Calculated properties

amorphous InGaZnO<sub>4</sub> with a low mass density of 5.24 g cm⁻³, O atom (bonded to 1 Ga and 2 Zn; 3.21 Å from the defect) at an O vacancy (charge 0; the missing O was bonded to 2 Ga and 1 Zn; nearest metals Ga at 1.6 Å, Ga at 1.7 Å, Zn at 2.6 Å, Ga at 3.3 Å and Zn at 3.5 Å)
functional: r2SCAN
remark: not checked against measurements; a learned potential made the glass; with the core hole its sign may differ
initial-state O 1s core-level shift (CLS) from the mean O binding energy in the defect-free film: -0.15 eV
ΔE<sub>B</sub>(O 1s, initial state) with respect to the same site in the defect-free cell: -0.20 eV